Simulation summary

Crystal & Symmetry & Case & Method & Remark & Substitutional energy [eV] \\
\hline
ordered Cs₀.₂₅K₀.₇₅Br & Im3̄m & point defect S(Br), 1 in 16 & RPBE & doubtful: it includes the strain energy of another functional's geometry & 2.9 \\
MgCd₂Zn₃O₆ & P3m1 & point defect In(Cd) (site 2 of 2), 1 in 6 & DFT (PBE) & doubtful & -0.9 \\
sodium tetrafluoroaurate & I4/mcm & point defect Sn(Au), 1 in 4 & DFT-LDA & doubtful: it includes the strain energy of another functional's geometry & -5.9 \\
ordered Ge₁.₅Si₁.₅N₄ & P6̄ & point defect O(N) (next to 3 Si), 1 in 16 & DFT (PBEsol) & - & 0.5 \\
HfZrS₃Se & P3m1 & point defect As(S) (site 1 of 3), 1 in 12 & DFT-LDA & doubtful: it includes the strain energy of another functional's geometry & 2.6 \\
cubic Laves phase SrPt₂ & - & point defect Y(Sr), 1 in 8 & PET-OMat-S (machine-learned potential) & - & -0.5 \\
kalsilite KAlSiO₄ & P31c & point defect Ge(Si), 1 in 6 & MACE-MPA-0 (machine-learned potential) & - & 3.7 \\
Mg2Cu3Zn & R-3m & Cd substituting for Zn, 1 in 4 & rev-vdW-DF2 & doubtful: it includes the strain energy of another functional's geometry & 0.6 \\
HfTiSn2S8 & P1 & Sb substituting for Sn (site 2 of 2), 1 in 4 & MACE-MPA-0 (machine-learned potential) & doubtful: it includes the strain energy of another functional's geometry & 0.6 \\
GeSi₅ & P2/m & point defect N(Ge), 1 in 4 & r2SCAN meta-GGA & doubtful: it includes the strain energy of another functional's geometry & 1.7 \\
TaSiC₂ & P6₃mc & point defect Al(Si), 1 in 8 & PET-MAD-S 1.6 (machine-learned potential) & - & -0.8 \\
InGa₃Al₂N₆ & P3m1 & point defect Se(N) (site 5 of 6), 1 in 18 & MACE-MPA-0 (machine-learned potential) & - & 2.3 \\